C adatom on Mo(111) by rev-vdW-DF2 => minimum bond length from adsorbed-species carbon to surface molybdenum 2.08 Å
CH$_{2}$C(ads) on β-Mo$_{2}$N(001) (Mo/N-term.) by rev-vdW-DF2 => minimum bond length from adsorbed-species carbon to surface molybdenum 2.19 Å, C–C bond length in the adsorbate 1.44 Å, C-H bond length of the adsorbed species 1.10 Å